ωB97M(2) with measured sublimation enthalpies predicts that the reaction Ru(acac)3(g) + 3 HCHO(g) → Ru(s) + 27/4 C2H4(g) + 9/2 CO2(g) (acac: acetylacetonate) (remark: the same calculation in ωB97M-V missed its lab check) has a reaction enthalpy at 298 K of 0.04 eV.